Computed values

C16H10Fe4O12S4 (P-1) / r²SCAN+rVV10 / formation energy from the elements -0.52 eV atom⁻¹
Pd2PTe2 (P63/mmc) / r²SCAN+rVV10 / formation energy from the elements -0.24 eV atom⁻¹
HfZrPt2 (Amm2) / r2SCAN / formation energy from the elements -1.21 eV atom⁻¹
Tm2Pt (Pnma) / r2SCAN / formation energy from the elements -1.11 eV atom⁻¹
ScZr2Fe (Imm2) / r2SCAN / formation energy from the elements 0.03 eV atom⁻¹
AuCu3-type ThSn3 / r2SCAN / formation energy from the elements -0.42 eV atom⁻¹
TaPd3Zn2 (P4/mmm) / r2SCAN / formation energy from the elements -0.49 eV atom⁻¹
NiRuSb6 (C2/m) / r2SCAN / formation energy from the elements -0.21 eV atom⁻¹
C8H12Br2O4 (P2_1/c) / r²SCAN+rVV10 / formation energy from the elements -0.39 eV atom⁻¹
SrCaNi (P2_1/m) / r²SCAN+rVV10 / formation energy from the elements -0.02 eV atom⁻¹
LaMgAu4Al2 (R-3m) / r2SCAN / formation energy from the elements -0.65 eV atom⁻¹
BaNiCu (P2_1/m) / r²SCAN+rVV10 / formation energy from the elements 0.06 eV atom⁻¹
cesium gadolinium sulfate (P-3) / r2SCAN / formation energy from the elements -2.23 eV atom⁻¹
Tl3Ce2NpS6 (C2/m) / r²SCAN+rVV10 / formation energy from the elements -1.62 eV atom⁻¹
Hf2Au (I4/mmm) / r2SCAN / formation energy from the elements -0.46 eV atom⁻¹
Ca2NiRh2 (Immm) / r2SCAN / formation energy from the elements -0.31 eV atom⁻¹